DFT results

Task: estimate the DFT-PBEsol result for LaCu<sub>2</sub>AsP [I4mm, No. 107].
Answer: elastic constant C33 129.4 GPa, elastic constant C44 42.86 GPa, Drude plasma energy (mean over directions) 4.487 eV, Drude plasma energy (in the basal plane) 3.583 eV, Drude plasma energy (along c) 5.892 eV and resistivity times mean free path, ρλ (mean over directions) 17.35 10⁻¹⁶ Ω m²

Task: estimate the HSE06+D3(BJ) result for titanium niobium selenide (TiNbSe) [P4/nmm, No. 129].
Answer: calculated band gap 0.00 eV

Task: estimate the r2SCAN-L result for intermetallic MoCr<sub>7</sub> [I4/mmm, No. 139].
Answer: formation energy 0.12 eV per atom

Task: estimate the DFT-PBEsol result for P<sub>2</sub>Te<sub>2</sub>O<sub>7</sub> [C2/m, No. 12] (remark: doubtful).
Answer: hole mass (harmonic mean over directions) 1.492 m_e

Q: What does DFT-PBEsol give for intermetallic Hf<sub>2</sub>NbAu [P4/mmm, No. 123]?
A: The volume is 19.0 Å³ per atom.

Task: estimate the DFT-HSE06 result for cesium sodium lithium phosphide (CsNaLiP) [R3m, No. 160].
Answer: volume 30.6 Å³ per atom

Task: estimate the MACE-MPA-0 (machine-learned potential) result for SrCuAgPbSSe<sub>3</sub> [P1, No. 1].
Answer: shear modulus (Hill average) 11.88 GPa, Young's modulus (Hill average) 31.67 GPa, Poisson's ratio (Hill average) 0.333, longitudinal speed of sound in a polycrystal 2.824 km/s, transverse speed of sound in a polycrystal 1.414 km/s and elastic Debye temperature 160.1 K

Task: estimate the DD-PBE0+SOC result for PbB<sub>2</sub>S<sub>3</sub>F<sub>2</sub> [P31m, No. 157].
Answer: calculated band gap 3.83 eV

Q: What does DFT-HSE06 give for Li<sub>2</sub>RaGeSe<sub>4</sub> [I-42m, No. 121]?
A: The lattice constant a is 7.036 Å, the lattice constant c is 8.664 Å, the density is 4.866 g/cm³, the mean distance to the nearest neighbour is 2.563 Å, the shortest distance from Ra to its first shell of neighbours is 3.366 Å and the longest distance from Ra to its first shell of neighbours is 3.509 Å.

Task: estimate the DFT-HSE06 result for yttrium indium tungsten oxide (YInW<sub>2</sub>O<sub>8</sub>) [P-3m1, No. 164].
Answer: formation energy -2.36 eV per atom

Task: estimate the PET-OMat-S+D3(BJ) (machine-learned potential) result for ScIn2N3 [P-3m1] (remark: without LO-TO splitting).
Answer: highest zone-center phonon 575 cm⁻¹

Q: What does LAK give for titanium copper carbide (Ti<sub>2</sub>Cu<sub>2</sub>C) [R-3m, No. 166]?
A: The density of states within about 0.2 eV of the Fermi level is 0.531 states/eV per atom.